## Si vacancy (V_Si) near the SiO2/4H-SiC(1-100) interface, on the 4H-SiC side, 3.8 Å from interface 2, site with 4 C nearest neighbors
r2SCAN results
remark: one site in one model; one charge is only metastable; the same calculation in HSE06 missed its lab check
E(-3/-4) − E_V in terms of the 4H-SiC valence band edge: 2.96 eV

## (100) surface of β-ZrF4 with one ZrF4 unit added, reaction Zr* + 4 F* + 2 CH3COOH(g) → ZrF2(CH3COO)2(g) + 2 HF(g) at the added Zr atom (originally bonded to 6 F), surface unit cell of 1.54 nm²
ωB97M-V//r²SCAN+rVV10 results
remark: r2SCAN+rVV10 missed its lab check on which materials etch
overall reaction energy per removed atom: 2.17 eV

## reaction Ni(CH2CHCH2)(Cp)* → Ni(CH2CHCH)(Cp)* + H* on Al/Ni-terminated NiAl(110) precovered with 3.0 (Cp) per nm², 1.64 nm² surface supercell
harmonic transition-state theory on r²SCAN+rVV10//rev-vdW-DF2 results
remark: the same calculation in rev-vdW-DF2 missed its lab check on clean surfaces' barriers; the barrier may be too high, as the path starts above the reactants' lowest state; may be too fast, as any rise to the separated fragments isn't counted
log10(k_1/s⁻¹), forward step, T = 200 °C: -3.9
log10(k_1/s⁻¹), forward step, T = 300 °C: -1.1
log10(k_1/s⁻¹), forward step, T = 400 °C: 0.9
base-10 logarithm of the reaction probability per incident gas molecule at 300 °C, if not blocked by the layer: -13.5

## monoclinic HfO2 [P21/c], Ti on Hf's site next to interstitial Li, net spin 0 μB at charge +1 and 1 μB at charge 0
r2SCAN results
remark: such values missed their lab check
FWHM at 0 K of the luminescence from electron capture by a centre of charge +1: 0.53 eV

## a-SiO2 (4.1 OH/nm²), O atom (in a molecule with no bond to the surface; bonded to C and Si; one of 2 alike) of intact adsorbed (3-aminopropyl)triethoxysilane, surface coverage 0.69 nm⁻²
PBEsol ΔSCF on r²SCAN+rVV10 geometries results
remark: not checked against measurements; one small patch, and a learned potential made the glass; the surface is metastable, as it has a lower form
core-level O 1s binding-energy shift (relative to O bonded to C and Si in gaseous APTES): 0.36 eV

## 3C-silicon carbide [F-43m], Mn-for-Si substitution, 3C polytype, charge -1, spin 2, about Cs symmetry, nucleus: C with 3 Si at 1.83 to 1.86 Å and 1 Mn at 2.01 Å, 2.01 Å from the atom with the most spin
PBEsol on HSE06 geometries results
isotropic HFCC for ¹³C: -7.65 MHz
¹³C anisotropic hyperfine parameter b (A∥ = a + 2b): -0.91 MHz
spin density integrated over the atom's Voronoi cell: 0.016 electrons

## reaction in which HO2⁻ in water oxidizes the silicon–silicon bond of the Si model cluster SiH(SiH3)2-SiH3, reactants plus 4 explicit H2O, etchant conc. 1 M, multistep oxidative route
r²SCAN-D4/SMD//B3LYP-D4 results
remark: this method missed its lab check
largest free energy barrier at 25 °C measured from the reactants or any preceding minimum: 35.3 kJ mol⁻¹
log10 of the Eyring rate constant per bond (s⁻¹) at 25 °C and 1 M etchant: 6.6

## loss of one H atom from adsorbed CH3CH2CH3 to the surface, forming CH3CH2CH2* and H*, on Si-terminated Mo5Si3(110)
harmonic transition-state theory on RPBE//rev-vdW-DF2 results
remark: the reactant is unbound in this method, so this means little
log10(k_1/s⁻¹), forward step, T = 200 °C: -2.0
log10(k_1/s⁻¹), forward step, T = 300 °C: 0.3
log10(k_1/s⁻¹), forward step, T = 400 °C: 1.9

## ordered Hf0.5Zr0.5O2 [Pc], Al–F complex (Al_Hf–F_O), polar orthorhombic phase, Hf and Zr in alternate (001) planes, charge +1, spin 1/2, on the O site with 2 Hf and 1 Zr at a mean 2.11 Å, about C1 symmetry, nucleus: Zr with 7 O at 2.02 to 2.43 Å, 2.43 Å from the atom with the most spin
PBEsol on HSE06 geometries results
remark: a lower, rearranged state exists; the isotropic part lacks core polarization
⁹¹Zr anisotropic hyperfine coupling constant b (A∥ = a + 2b): 0.34 MHz

## amorphous In-Zn mixed oxide with a molar In-to-Zn ratio of 1:3, O atom (bonded to 2 In and 2 Zn; 3.93 Å from the defect) at interstitial H (charge +1; as a hydroxyl; nearest metals Zn at 2.4 Å, Zn at 2.4 Å, Zn at 2.6 Å, In at 2.6 Å and In at 2.9 Å)
r2SCAN results
remark: such values missed their lab check; a learned potential made the glass
C_Q (e²qQ/h) of ¹⁷O: 2.28 MHz
quadrupolar asymmetry parameter η_Q: 0.10

## wurtzite aluminum nitride, Ga–N complex (Ga_Al–N_i), charge +2, spin 1/2, about C1 symmetry, nucleus: N with 1 N at 1.18 Å and 1 Al at 1.94 Å, part of the defect and with the most spin
r²SCAN on HSE06 geometries results
remark: in a test radical the isotropic part was over 25% off the all-electron value
isotropic part of the nitrogen-14 hyperfine tensor: 31.5 MHz
¹⁴N anisotropic hyperfine constant b (A∥ = a + 2b): 32.4 MHz

## F on O's site in amorphous In-Zn oxide (In:Zn = 1:2), at an O site originally bonded to Zn at 1.92 Å, Zn at 1.99 Å, Zn at 2.08 Å, In at 2.10 Å, Fermi level at the conduction band minimum, against ½F2 and ½O2
DD-PBE0 results
remark: a learned potential made the glass; not checked against measurements; one site in one model
E^f (q = +1): -0.99 eV

## ZrN [Fm-3m], under a constant hydrostatic pressure of 4 GPa, in tension along [111], other stresses relaxed, stress and strain counted from the hydrostatic state
r2SCAN results
remark: past the first instability in r2SCAN
true stress at 22.5% elongation: 70.5 GPa
true stress at 25% elongation: 76.5 GPa
true stress at 27.5% elongation: 81.9 GPa
true stress at 30% elongation: 86.7 GPa
true stress at 32.5% elongation: 90.9 GPa
true stress at 35% elongation: 94.5 GPa

## SnF4(001) surface, reaction Sn* + 4 F* + 3 C2H6(g) → Sn vacancy + SnF(C2H5)3(g) + 3 HF(g) at a top Sn atom (originally bonded to 6 F), surface unit cell of 1.65 nm²
HSE06-D3(BJ)//r²SCAN+rVV10 results
remark: r2SCAN+rVV10 missed its lab check on which materials etch
overall reaction energy per removed atom: 5.84 eV

## gaseous TaCl3(NEtMe), name: trichloro(ethylmethylamido)tantalum
binary-encounter-Bethe (BEB) theory on G0W0 levels//ωB97X-D3(BJ) results
remark: not checked against measurements
electron-impact ionization rate constant (Maxwellian EEDF, T_e = 2 eV): 9e-16 m³/s
electron-impact ionization rate constant (Maxwellian EEDF, T_e = 3 eV): 6.2e-15 m³/s
electron-impact ionization rate constant (Maxwellian EEDF, T_e = 5 eV): 3.8e-14 m³/s
electron-impact ionization rate constant (Maxwellian EEDF, T_e = 10 eV): 1.9e-13 m³/s

## monoclinic ZrO2 [P21/c], Cl on O's site next to interstitial H, charge -1, spin 1/2, on the O site with 3 Zr at a mean 2.09 Å, about C1 symmetry
PBEsol on HSE06 geometries results
net spin magnetization summed over all Cl sites: 0.02 electrons
net spin magnetization summed over all H sites: 0.01 electrons
net spin magnetization summed over all O sites: 0.28 electrons
net spin magnetization summed over all Zr sites: 0.69 electrons

## α-aluminum fluoride [R-3c], Se-for-F substitution
DD-RSH-CAM results
remark: the carriers may be the host's own; a charge may not be stable; the host's gap may be too wide; this method missed its lab check
(4+/3+) level relative to the valence band maximum: 4.15 eV
(4+/3+) level's depth below the conduction band minimum: 11.38 eV

## SiH3N(CH2)(CH3) + HF abstraction channel of the gas-phase F + SiH3N(CH3)2 reaction
PW6B95-D3(BJ)//ωB97X-D3(BJ) results
H(products) − H(reactants) at 298 K: -182.0 kJ mol⁻¹

## zincblende gallium phosphide, migration of the Y_Ga–V_Ga pair, path: the lowest for long-range travel, charge -3
r2SCAN results
remark: not checked against measurements
diffusion energy barrier: 2.53 eV
activation volume for migration (positive when the barrier increases with pressure): 0.5 Å3
biaxial strain sensitivity of the activation energy for migration, (001) plane, tension positive, signed minimum over orientations: -56 meV/%
strain derivative of the migration barrier for biaxial strain in the (001) plane (tensile positive), maximum over orientations: 77 meV/%
minimum strain derivative of the migration barrier over orientations, uniaxial stress along [110] (tensile strain positive): -40 meV/%
maximum strain derivative of the migration barrier over orientations, uniaxial stress along [110] (tensile strain positive): 90 meV/%

## otherwise H-covered Si(110), band of the symmetric B-Cl stretch of Cl bonded to B (mixed with the motion of the slab's own bonds; Si-B stretch of B bonded to two Cl and Si; the lower in wavenumber of 2 such; one mode per cell) at the reacting site after the step BCl3(g) → BCl2* + Cl* (at two bonded surface atoms (bare Si and bare Si)), 1.3 nm² cell
r²SCAN+rVV10 results
remark: the product may have lower forms
average length of the stretching bonds: 1.747 Å
axial component of the bond's Cartesian interatomic force constant: 17.3 eV/Å²

## RuAl [Pm-3m], Au migration by the vacancy mechanism, starting from Au on Al's site and a vacancy of Al, whose lowest pair has Au moved to Ru's site, rich limits set by the pure elements or spontaneous vacancies, ignoring other compounds
PBEsol on r²SCAN geometries results
remark: the same calculation in r2SCAN missed its lab check; a structure wasn't relaxed in its final electronic state; the lowest pair isn't fully relaxed; a lower, disordered structure isn't counted; an upper bound; the vacancy wasn't relaxed in its final electronic state; diffusion in real samples may be far faster
Q with thermal equilibrium vacancies (Ru-rich limit): 5.67 eV
Q with thermal equilibrium vacancies (Al-rich limit): 6.93 eV

## CaF2(111), reaction CaI2* → Ca vacancy + CaI2(g) at a top Ca atom (originally bonded to 7 F), 1.52 nm² cell
HSE06-D3(BJ)//r²SCAN+rVV10 results
remark: not checked against measurements; a state may be metastable
energy cost of releasing the etch product from the surface into the gas phase: 6.37 eV

## cubic indium oxide, Ga–vacancy complex (Ga_In–V_In), In sites with 6 O ligands, mean bond length 2.19 Å, and 6 O ligands, mean bond length 2.19 Å, net spin moment 2 μB when the charge is +1 and 1 μB when it is 0
r²SCAN + one-dimensional multiphonon theory with HSE06 coupling results
remark: the same atoms are lower as another defect; other routes probably dominate; such values missed their lab check badly, and real capture can be far faster
direct multiphonon electron capture cross-section at 300 K, charge state +1: 2.1e-18 cm²

## carbon [Fd-3m], Mg–H complex (Mg_C–H_i), ground-state configuration in each charge state
HSE06 results
(0/-1) charge transition level above the VBM at -1.5% hydrostatic volume change: 2.049 eV
(0/-1) charge transition level above the VBM at +1.5% hydrostatic volume change: 2.031 eV
thermodynamic transition level 0/-1 above the valence band edge for -2% biaxial strain on (001), in the most stable defect orientation: 1.990 eV
thermodynamic transition level 0/-1 above the valence band edge for +2% biaxial strain on (001), in the most stable defect orientation: 1.830 eV
(0/-1) charge transition level above the VBM at -1% strain under uniaxial stress along [110], most favorable defect orientation: 1.971 eV
(0/-1) charge transition level above the VBM at +1% strain under uniaxial stress along [110], most favorable defect orientation: 1.960 eV

## the reaction PF3* → PF2* + F* on Ni/Si-terminated NiSi(010) (axes b < a < c)
RPBE//rev-vdW-DF2 results
activation energy from the adsorbed reactant: 0.63 eV
saddle-point energy with respect to the gaseous reactant: 0.14 eV

## glassy ZrSiO4, reaction Si-O + H2 → Si-H + H-O of one molecule with one Si-O bond, one representative site: d(Si–O) = 1.65 Å, attacked Si neighbors 4 O, leaving O neighbors 1 Si + 2 Zr, ∠Si–O–X = 98°, 139° from this bond
r²SCAN on r²SCAN+rVV10 geometries results
remark: not checked against measurements; a learned potential made the glass; the search is unsure in glasses with a metal
energy of the molecular precursor state relative to the gas-phase molecule plus the empty glass: 0.23 eV

## 5-layer stack of InSe in AbbA BccB AbbA CaaC AbbA stacking, sites labeled bottom to top, uppercase for anions and lowercase for cations
optB86b-vdW results
remark: not checked against measurements; sensitive to the choice of valence shells
interlayer binding energy per unit area per interface: 18.84 meV/Å²

## a-InGaZnO (In:Ga:Zn = 3:2:1), In atom (bonded to 6 O; 3.33 Å from the defect) at an O vacancy holding one H (charge -1; as H on metal; the missing O was bonded to 2 In and 2 Ga; nearest metals Ga at 1.6 Å, Ga at 1.7 Å, In at 2.5 Å, In at 2.9 Å and In at 3.5 Å)
r2SCAN results
remark: not checked against measurements; a learned potential made the glass; metals trap two of the electrons, and in HSE06 such forms are almost never as stable as charge +1; includes a lasting rearrangement of the glass; without the cell's charged background, about 0.2 eV higher per unit of positive charge; with the core hole its sign may differ
initial-state In 1s core-level shift (CLS) from the mean In binding energy in the defect-free film: -0.37 eV
initial-state indium 1s core-electron binding energy minus that of the same atom without the defect: 0.45 eV

## amorphous In-Ga mixed oxide with a molar In-to-Ga ratio of 2:1, In atom (with a share of the trapped electrons; neighbours O at 2.17, 2.20, 2.23 and 2.44 Å; nearest metal In at 2.83 Å; 1.68 Å from the defect) at an O vacancy (charge 0; the missing O was bonded to 2 In and 1 Ga; nearest metals In at 1.7 Å, In at 1.9 Å, Ga at 2.0 Å, In at 3.6 Å and In at 3.8 Å)
r²SCAN ΔSCF results
remark: not checked against measurements; a learned potential made the glass
In 3d chemical shift in binding energy, referenced to the average of all In sites in the defect-free film: -0.37 eV

## reaction Ir(MeCp)(cod)* → Ir(cod)* + (MeCp)* on Ir(211) precovered with 7.7 NH per nm², 1.82 nm² cell, cod: 1,5-cyclooctadiene
harmonic transition-state theory on RPBE//rev-vdW-DF2 results
remark: any barrier to entering the layer is left out; may be too fast, as any rise to the separated fragments isn't counted
base-10 logarithm of the reaction probability per incident gas molecule at 300 °C, if not blocked by the layer: -44.0

## second TS in the cleavage of the Si-N bond of Si(NHSiH3)2(NH2)-NH2 by H3PO4 with H3O⁺ in water (cluster model of Si₃N₄), 3 further explicit waters, etchant at 1 mol/L, its parts already together, associative path; at this point: Si-N breaks
B3LYP-D4/C-PCM results
interatomic distance r(Si-N) for the bond to the departing group: 2.901 Å
magnitude of the unstable-mode frequency: 69 cm-1

## clean AlAs(110) surface, reaction Te(C2H5)2(g) → TeC2H5* + C2H5* (dissociative adsorption; TeC2H5 goes to the As atom and C2H5 to the Al atom) at two bonded surface atoms (bare Al and bare As), 1.36 nm² surface cell
transition-state theory on RPBE//r²SCAN+rVV10 results
remark: r2SCAN+rVV10 missed its lab check on barriers
decadic logarithm of the unimolecular rate constant (s⁻¹) for reaction of the adsorbed complex at 400 °C: 2.0
decadic logarithm of the unimolecular rate constant (s⁻¹) for reaction of the adsorbed complex at 550 °C: 4.1
decadic logarithm of the unimolecular rate constant (s⁻¹) for reaction of the adsorbed complex at 700 °C: 5.6